First-principles data

| Formula | System | Theory | Remark | Barrier to permeation (highest point of the easiest path through the glass, relative to the free gas, median over 5 cells) [eV] |
|---|---|---|---|---|
| GeSe2 in the amorphous state | one CH4 molecule | rev-vdW-DF2 on r2SCAN+rVV10 geometries | not checked against measurements; a learned potential made the glass; in some cells the gas only turns or shifts at the saddle, or the barrier is only a lower bound for its path, or a lower path may be missing | 0.87 |